crystal; space group; case; theory; remark; result
indium vanadate-I; -; -; HSE; -; theoretical band gap 4.53 eV
Ga0.1875Al0.8125N/GaN heterojunction, strained to Al0.5Ga0.5N (10−10); -; -; HSE06+SOC; this method failed a lab check: barrier for holes; hole barrier from the first layer into the second -0.685 eV
P63/mmc Zr(0001) on F-43m BAs(111)A, fit 3; -; -; r²SCAN+rVV10; -; "shortest distance across 2.30 Å; interface dipole 0.671 eV"
YSi on Si(001); -; -; r²SCAN with HSE06 band edges; -; "electron barrier 0.331 eV; hole barrier 0.788 eV"
Fm-3m LiF(100) on R-3m Ba3As2O8(01-15); -; -; r²SCAN+rVV10 with HSE06 band edges; -; "valence offset (film less substrate) -2.19 eV; conduction offset (film less substrate) 3.39 eV"
tetragonal MgF2(101)/orthorhombic BaCO3(100) interface; -; -; r²SCAN+rVV10; -; "work of separation 0.833 J/m²; shortest distance across 2.04 Å; interface dipole 1.17 eV"
hexagonal NbN(10-10)/cubic CaTe(100) interface; -; -; r²SCAN+rVV10; this method failed a lab check: work of separation; work of separation 0.440 J/m²
Rh(111) on TiO2-terminated SrTiO3(001); -; -; r²SCAN+rVV10; -; spacing 2.10 Å
Ta–Cd2SeTe(110) interface; -; -; r²SCAN; -; interface energy 0.674 J/m²
rock-salt NaH(100) deposited on rhombohedral LiCoO2(0001); -; -; r²SCAN+rVV10 with HSE06 band edges; -; "valence offset (film less substrate) 0.980 eV; conduction offset (film less substrate) 1.62 eV"
scandium aluminate perovskite; -; partner: Ni(111), face: (0 1 1); a learned potential, on a structure that it relaxed and DFT didn't; -; work of adhesion to Ni(111) by a learned potential, on a structure that it relaxed and DFT didn't 1.13 J/m²
β-Ta2N(10-10)/rhombohedral Ga2O3(01-12) interface; -; -; r²SCAN+rVV10 with HSE06 band edges; this method failed a lab check: a barrier's change between two metals on one substrate; "electron barrier 0.552 eV; hole barrier 4.08 eV"
wurtzite-derived cadmium germanium nitride; -; -; r²SCAN; -; "density 6.74 g/cm³; cohesive energy 3.74 eV/atom"
P42/nmc HfO2(100) on I-42d CuAlS2(110); -; -; r²SCAN+rVV10; -; "work of separation 1.93 J/m²; shortest distance across 1.82 Å; interface dipole -2.66 eV"
P4/nmm BaHfN2(001) on P-421m BaTe3(001); -; -; r²SCAN+rVV10 with HSE06 band edges; -; "valence offset (film less substrate) 0.817 eV; conduction offset (film less substrate) 1.58 eV"
ε-GaSe(0001) deposited on rhombohedral MoS2(0001); -; -; r²SCAN+rVV10 with HSE06 band edges; -; "valence offset (film less substrate) 0.282 eV; conduction offset (film less substrate) 0.652 eV"
cubic RbF(100)/orthorhombic PbZrO3(100) interface; -; -; r²SCAN+rVV10; -; "work of separation 0.642 J/m²; shortest distance across 2.12 Å; interface dipole -1.18 eV"
I-4 Zr3Te(100) on F-43m BeSe(100); -; -; r²SCAN+rVV10; this method failed a lab check: work of separation; work of separation 1.67 J/m²
hexagonal WC(11-20)/cubic ScPt3(111) interface; -; -; r²SCAN+rVV10; -; "work of separation 4.90 J/m²; shortest distance across 2.18 Å; contact potential -0.192 eV"
PdSi–InAlP2(001) interface; -; -; r²SCAN with HSE06 band edges; "this method failed a lab check: a barrier's change between two contacts on one III–V crystal; this method failed a lab check: a barrier's change between two nitrides or other such compounds on Si or Ge"; "electron barrier 1.33 eV; hole barrier 0.900 eV"
Fm-3m SrF2(110) on Pm-3m KMnF3(110); -; -; r²SCAN+rVV10; -; "work of separation 0.607 J/m²; shortest distance across 2.39 Å; interface dipole -0.740 eV"
P42/mnm RuO2(100) on I4/mmm WSi2(001), fit 2; -; -; r²SCAN+rVV10; -; "work of separation 3.27 J/m²; shortest distance across 1.65 Å; contact potential 1.18 eV"
Rh–ZnTe(001) interface; -; -; r²SCAN with HSE06 band edges; "this method failed a lab check: a barrier's change between two contacts on one III–V crystal; this method failed a lab check: a barrier's change between two nitrides or other such compounds on Si or Ge"; "electron barrier 1.41 eV; hole barrier 0.553 eV"
CdIn2GeN4; Pmn21; -; r²SCAN; -; "shear modulus 64 GPa; Young's modulus 169 GPa"